Simulation summary

At the r²SCAN level, the (11-20) surface plane of Co2Ga2Ge (cobalt gallium germanide) (space group P-3m1) (no spin) shows an E_surf of 1.47 J/m².